Brittle cleavage parallel to the (110) crystallographic plane of BaSnO3 (#221) (cubic perovskite, one atomic plane's atoms partitioned between the two cleaved sides, outermost O on each side) was studied in DFT (r2SCAN) (remark: this cut was chosen for its relaxed work, and a flat one may break fewer bonds; on a k-mesh that may miss the band edges), where its theoretical E_g with the two halves rigidly pulled apart by 0.15 Å equals 1.33 eV, its theoretical E_g with the two halves rigidly pulled apart by 0.3 Å equals 1.05 eV, its theoretical E_g with the two halves rigidly pulled apart by 0.45 Å equals 0.86 eV, its theoretical E_g with the two halves rigidly pulled apart by 0.53 Å equals 0.79 eV, its theoretical E_g with the two halves rigidly pulled apart by 0.6 Å equals 0.76 eV and its theoretical E_g with the two halves rigidly pulled apart by 0.8 Å equals 0.71 eV.
the aqueous oxidation of the Ge-Ge bond of Ge(OH)2-Ge on an edge of a ten-atom cage cut from germanium and capped with H, as on a (100) face (a cluster model of germanium) by peracetic acid (1 M etchant, +3 explicit H2O, multi-step oxidation) was studied in r2SCAN-D4/SMD//B3LYP-D4 (remark: this method missed its lab check), where its ΔG of the product complex vs. separated reactants (25 °C) equals -350.8 kJ/mol.